Computed values

BaCaCrF7 (P21/c) / r²SCAN+U / volume 14.2 Å³ per atom
Nowotny–Juza LiZnAs / r2SCAN / E_form -0.63 eV atom⁻¹
LiPtGe (Pnma) / PBEsol / D_calc 9.56 g/cm³ / energy relative to competing phases 19 meV per atom / N(E_F) 0.34 per eV per atom
La4CoIn (C2/m) / r²SCAN, intrinsic part, bands filled at 300 K / r²SCAN intrinsic SHC for a spin current polarized along its flow direction 88 ħ/e S/cm / spin-Hall conductivity (SHC) at the r²SCAN level 30 ħ/e S/cm
Bi2OSe2 (P4/nmm) / AMSET without the carriers' screening of phonons (r²SCAN's bands fitted to HSE06's, with spin-orbit coupling) / p-type carrier mobility at 300 K computed with AMSET 141 cm²/(V s) / AMSET power factor S²σ at optimal hole doping at 300 K 14.9 μW/(cm K²) / AMSET thermopower at 300 K for 10¹⁹ cm⁻³ hole doping 248 μV K⁻¹ / p-type zT_max at 300 K for an assumed κ_lat 0.35 / AMSET hole mobility along the second-best axis at 300 K 211 cm²/(V s) / hole POP scattering rate at 300 K (undoped crystal) 71.5 per ps
Bi2Te4O11 (C2/c) / r²SCANh / high-frequency dielectric constant 4.79 / minimum optical phonon frequency at q = 0 27 cm-1 / maximum zone-center phonon frequency with LO-TO splitting 804 cm-1
NiNbO4(332) surface (I4_1md) / r2SCAN (remark: may be polar) / surface energy σ 1.38 J/m^2
Er3Pt2Si3 (Cmcm) / r2SCAN / bulk modulus 122 GPa
AgZnGaTe3 (Cm) / HSE06 / smallest HSE06 direct gap between the first and second conduction bands near the band edge (up to 5 eV) 1.30 eV
Bi3SbTe6 (R-3m) / r²SCAN+rVV10 / maximum directional lattice thermal conductivity at 300 K from the Boltzmann transport equation with r2SCAN 1.57 W/(m·K)
NdBr2Cl (Pm) / r²SCAN+rVV10 / D_calc 5.01 g/cm³ / energy relative to competing phases 5 meV per atom
ZrNb3C4 (R-3m) / PBEsol / resistivity ρ at 300 K 26.0 uOhm cm
Ca2SnO4(010) surface (Pbam) / r²SCAN+rVV10 / surface energy σ 1.63 J/m^2
ThRu3Si2 (P6/mmm) / r2SCAN / magnetic moment 0.00 μB per atom
Nb5Bi (Cmmm), (130) surface / r2SCAN / E_vac − E_F 3.65 eV
MnSn2O6 (P4_2/mnm) / an independent-particle absorption spectrum (r²SCAN, shifted to HSE06's gap) (remark: by direct transitions alone, 1.16 eV above the indirect gap) / absorption onset (α = 1 μm⁻¹) 3.63 eV